Computed values

Formula & System & Functional & Remark & Result \\
\hline
amorphous Al$_{2}$O$_{3}$ surface bearing 7.2 OH groups per nm² & reaction [C2H2N3]* + Mo(CO)6 → [C2H2N3]Mo(CO)5* + CO at a full inhibitor layer of 1,2,4-triazole (bound by triazole + OH* → C2H2N3* + H2O; 2.7 per nm²), less one molecule per cell,, in-plane cell area 1.11 nm², pressure of the gas 10 Pa & transition-state theory on HSE06-D3(BJ)//r2SCAN+rVV10 & not checked against measurements; an unconfirmed saddle; one patch of a glass that a learned potential made; the slab has a lower form; with estimated vibrations & log10 of the surface reaction rate constant relative to the adsorbed state, k in s⁻¹, T = 250 °C -0.7 \\
amorphous WO3 with 4.1 OH per nm² (a model of tungsten's native oxide) & reaction O-[C4H13NSi]* + HfCl4 → O-HfCl3* + [C4H13NSi]Cl at a full inhibitor layer of bis(dimethylamino)dimethylsilane (bound by SiMe2(NMe2)2 + 2 H* → SiC4H13N* + C2H7N; 2.0 per nm²), less one molecule per cell,, 1.46 nm² cell, gas at 10 Pa & transition-state theory on rev-vdW-DF2//r2SCAN+rVV10 & not checked against measurements; an upper limit; one patch of a glass that a learned potential made; the product isn't quite the equation's; with estimated vibrations & log10 of the surface reaction rate constant relative to the adsorbed state, k in s⁻¹, T = 250 °C -17.6 \\
methylated amorphous SiO2 (a model of SiOCH), with 2.8 Si-CH3 and 1.4 OH per nm² & reaction O-H* + AlCl3 → O-AlCl2* + HCl at a full inhibitor layer of (dimethylamino)trimethylsilane (bound by SiMe3(NMe2) + H* → SiC3H9* + C2H7N; 0.7 per nm²), 1.45 nm² cell, gas at 10 Pa & transition-state theory on optB88-vdW//r2SCAN+rVV10 & not checked against measurements; from a constrained structure, not a true saddle; one patch of a glass that a learned potential made; the slab may have a lower form; with estimated vibrations & log10 of the surface reaction rate constant relative to the adsorbed state, k in s⁻¹, T = 250 °C -2.7 \\
clean Ru(0001) & reaction RuO4 → RuO4* (between the inhibitors) at a full inhibitor layer of ethanethiol (bound by EtSH → C2H5S* + ½ H2; 6.3 per nm²), in-plane cell area 1.57 nm², pressure of the gas 10 Pa & transition-state theory on rev-vdW-DF2//r2SCAN+rVV10 & not checked against measurements; each molecule is taken to wait as the bound ion; from a constrained structure, not a true saddle; the adsorbed precursor is ionized, so this holds only at about one per cell; the inhibitors move aside, over an unknown barrier; the top may be a constrained point on the way into the layer; with estimated vibrations & log10 of the surface reaction rate constant relative to the adsorbed state, k in s⁻¹, T = 250 °C 1.6 \\
amorphous MoO$_{3}$ with 4.1 OH/nm² (model of the native oxide on Mo) & reaction Hf(NO3)4 → Hf(NO3)3* + NO3*, in-plane cell area 1.46 nm², pressure of the gas 10 Pa & transition-state theory on rev-vdW-DF2//r2SCAN+rVV10 & this method missed its lab check on sticking probabilities; a higher saddle may lie on the way; an unconfirmed saddle; an upper limit; one patch of a glass that a learned potential made; with estimated vibrations & log10 of the surface reaction rate constant relative to the adsorbed state, k in s⁻¹, T = 250 °C 2.2 \\
β-phase Si$_{3}$N$_{4}$(0001) covered by 6.0 OH and 6.0 NH per nm² & reaction O-[C3H9Si]* + Ru(EtCp)2 → O-Ru(EtCp)* + [C3H9Si]EtCp (Ru(EtCp)2 = bis(ethylcyclopentadienyl)ruthenium) at a full inhibitor layer of (dimethylamino)trimethylsilane (bound by SiMe3(NMe2) + H* → SiC3H9* + C2H7N; 2.0 per nm²), less one molecule per cell,, in-plane cell area 1.50 nm², pressure of the gas 10 Pa & transition-state theory on rev-vdW-DF2//r2SCAN+rVV10 & not checked against measurements; from a constrained structure, not a true saddle; the slab has a lower form; with estimated vibrations & log10 of the surface reaction rate constant relative to the adsorbed state, k in s⁻¹, T = 250 °C -41.6 \\
clean W(110) & reaction MoCl5 → MoCl4* + Cl* at a full inhibitor layer of dichlorodimethylsilane (bound by SiMe2Cl2 → SiC2H6* + 2 Cl*; 2.0 per nm²), less one molecule per cell,, in-plane cell area 1.48 nm², pressure of the gas 10 Pa & transition-state theory on rev-vdW-DF2//r2SCAN+rVV10 & not checked against measurements; from a constrained structure, not a true saddle; the inhibitors move aside, over an unknown barrier; with estimated vibrations & log10 of the surface reaction rate constant relative to the adsorbed state, k in s⁻¹, T = 400 °C 10.7 \\
amorphous HfO2 with 6.7 OH per nm² & reaction Hf(NMe2)4 → HfC8H24N4(H)* (in which the surface's O-H bond parts, with what it took from the surface in brackets; Hf(NMe2)4 = tetrakis(dimethylamido)hafnium) at a full inhibitor layer of ethanol (bound by EtOH + OH* → C2H5O* + H2O; 5.9 per nm²), less one molecule per cell,, 1.19 nm² cell, gas at 10 Pa & transition-state theory on optB88-vdW//r2SCAN+rVV10 & not checked against measurements; one patch of a glass that a learned potential made; with estimated vibrations & log10 of the surface reaction rate constant relative to the adsorbed state, k in s⁻¹, T = 250 °C 3.2 \\